DFT results

We ran HSE06 on r²SCAN geometries on an O atom (bonded to 2 In and 1 Ga; 4.00 Å from the defect) at an O vacancy (charge +2; the missing O was bonded to 1 In and 3 Zn; nearest metals In at 2.2 Å, Zn at 2.3 Å, Zn at 2.4 Å, Zn at 2.5 Å and Ga at 3.6 Å) in amorphous InGaZnO4 of low density (5.24 g/cm³) (remark: such values missed their lab check; a learned potential made the glass; includes a lasting rearrangement of the glass) and found that its quadrupole coupling C_Q of ¹⁷O is 2.29 MHz.